the gas-phase dissociation GeCl(OEt)⁺ → Ge(OEt) + Cl⁺
functional: ωB97M-V//ωB97X-D3(BJ)
remark: not checked against measurements
dissociation energy at 0 K: 7.76 eV

gas-phase fragmentation reaction [Co(CO)2(NO)(N2)]⁺ → [CO]⁺ + Co(CO)(NO)(N2)
functional: ωB97M-V//ωB97X-D3(BJ)
remark: not checked against measurements; spin-contaminated
dissociation energy at 0 K: 8.09 eV

dissociation of rearranged IrOCl4⁺ into IrOCl3⁺ and Cl in the gas phase
functional: ωB97M-V//ωB97X-D3(BJ)
remark: not checked against measurements
dissociation energy at 0 K: 1.38 eV

the gas-phase dissociation GeFBr⁺ → GeBr + F⁺
functional: ωB97M-V//ωB97X-D3(BJ)
remark: not checked against measurements
dissociation energy at 0 K: 12.44 eV

the gas-phase dissociation SiMe2Br⁺ → SiMeBr⁺ + CH3
functional: ωB97M-V//ωB97X-D3(BJ)
remark: not checked against measurements
dissociation energy at 0 K: 4.21 eV

YCl3⁻(g) → YCl2⁻(g) + Cl(g)
functional: ωB97M-V//ωB97X-D3(BJ)
remark: not checked against measurements
dissociation energy at 0 K: 5.21 eV

gas-phase dissociation Sn(acac)⁻ → Sn⁻ + acac, acac: acetylacetonato
functional: ωB97M-V//ωB97X-D3(BJ)
remark: not checked against measurements; a ground state's spin is unsure
dissociation energy at 0 K: 2.84 eV

formation of the Br⁺ fragment ion from gaseous NbBr3⁺ by neutral loss of NbBr2
functional: ωB97M-V//ωB97X-D3(BJ)
remark: not checked against measurements
dissociation energy at 0 K: 7.39 eV

fragmentation of gaseous ScBr2(NH2)⁺ to ScBr(NH2)⁺ and a neutral Br atom
functional: ωB97M-V//ωB97X-D3(BJ)
remark: not checked against measurements
dissociation energy at 0 K: 1.54 eV

formation of the F⁺ fragment ion from gaseous C3F6⁺ by neutral loss of CF2CFCF2, parent molecule: hexafluoropropene
functional: ωB97M-V//ωB97X-D3(BJ)
remark: not checked against measurements
dissociation energy at 0 K: 12.18 eV

gas-phase dissociation Co(MeCp)(CO)2⁺ → Co(CO)2 + MeCp⁺
functional: ωB97M-V//ωB97X-D3(BJ)
remark: not checked against measurements; the double hybrid and the other functionals disagree; a ground state's spin is unsure
dissociation energy at 0 K: 4.58 eV

the gas-phase dissociation ZrHCl2⁻ → ZrHCl + Cl⁻
functional: ωB97M-V//ωB97X-D3(BJ)
remark: not checked against measurements; a ground state's spin is unsure
dissociation energy at 0 K: 3.06 eV

gas-phase dissociation Mo(cod)⁺ → Mo⁺ + cod, cod: 1,5-cyclooctadiene
functional: ωB97M-V//ωB97X-D3(BJ)
remark: not checked against measurements; far from the other functionals; a ground state's spin is unsure
dissociation energy at 0 K: 2.42 eV

the gas-phase dissociation Ga(acac)3⁺ → Ga(acac)2 + acac⁺ (rearranged), acac: acetylacetonato
functional: ωB97M-V//ωB97X-D3(BJ)
remark: not checked against measurements
dissociation energy at 0 K: 5.03 eV

gas-phase dissociation Si(CH2tBu)Cl3⁺ → Si(CH2tBu)Cl2⁺ + Cl
functional: ωB97M-V//ωB97X-D3(BJ)
remark: not checked against measurements
dissociation energy at 0 K: 1.75 eV

dissociation of B(SH)⁺ into B⁺ and SH in the gas phase
functional: ωB97M-V//ωB97X-D3(BJ)
remark: not checked against measurements
dissociation energy at 0 K: 3.27 eV

gas-phase dissociation Cu(NEt2)⁺ → Cu + NEt2⁺ (rearranged)
functional: ωB97M-V//ωB97X-D3(BJ)
remark: not checked against measurements
dissociation energy at 0 K: 0.54 eV

fragmentation of gaseous CFI2⁺ to CI2⁺ and a neutral F atom
functional: ωB97M-V//ωB97X-D3(BJ)
remark: not checked against measurements
dissociation energy at 0 K: 4.91 eV

the gas-phase dissociation SnMe3Et⁺ → SnMe3⁺ + C2H5
functional: ωB97M-V//ωB97X-D3(BJ)
remark: not checked against measurements
dissociation energy at 0 K: 0.97 eV

breakup of the free PbCl⁺ molecular ion into atomic lead and Cl⁺
functional: ωB97M-V//ωB97X-D3(BJ)
remark: not checked against measurements; an atom's spin-orbit lowering may be too small
dissociation energy at 0 K: 8.85 eV

gas-phase dissociation CF3CF=CHF⁻ → CHFCFCF2⁻ + F, parent molecule: (Z)-1,2,3,3,3-pentafluoropropene
functional: ωB97M-V//ωB97X-D3(BJ)
remark: not checked against measurements; the ion is twisted about the double bond; the ion is at best metastable
dissociation energy at 0 K: 3.62 eV

formation of the Br⁺ fragment ion from gaseous ScOBr⁺ by neutral loss of ScO
functional: ωB97M-V//ωB97X-D3(BJ)
remark: not checked against measurements
dissociation energy at 0 K: 6.37 eV

SiH3I⁻(g) → SiH2I⁻(g) + H(g)
functional: ωB97M-V//ωB97X-D3(BJ)
remark: not checked against measurements
dissociation energy at 0 K: 1.90 eV

fragmentation of gaseous YCl2I⁺ to YCl2⁺ and a neutral I atom
functional: ωB97M-V//ωB97X-D3(BJ)
remark: not checked against measurements
dissociation energy at 0 K: 0.90 eV